compound & symmetry & case & theory & remark & result \\
\hline
Ta & Im-3m, #229 & diffusion of tantalum-site palladium via tantalum vacancies, path: the lowest for long-range travel & RPBE & the same calculation in PBEsol missed its lab check & migration volume (positive if pressure raises the barrier) 2.0 Å³; slope of the migration barrier with tensile biaxial strain in the (110) plane (minimum over orientations) -36 meV/%; slope of the migration barrier with tensile biaxial strain in the (110) plane (maximum over orientations) -9 meV/%; slope of the migration barrier with tensile strain under uniaxial stress along [100] -6 meV/% \\
rock-salt MgO & - & nickel interstitial migration, path: the lowest for long-range travel, charge +2 & r2SCAN & a rival form or path lies close; not checked against measurements & migration volume (positive if pressure raises the barrier) 0.4 Å³ \\
α-quartz GeO2 & P3121 & In migration by the interstitial mechanism, path: the lowest for long-range travel along one line, charge +3 & PBEsol & a rival form or path lies close; an unconfirmed saddle; not checked against measurements & migration volume (positive if pressure raises the barrier) -2.0 Å³; slope of the migration barrier with tensile biaxial strain in the (001) plane 3 meV/%; slope of the migration barrier with tensile strain under uniaxial stress along [100] (minimum over orientations) -52 meV/%; slope of the migration barrier with tensile strain under uniaxial stress along [100] (maximum over orientations) 32 meV/% \\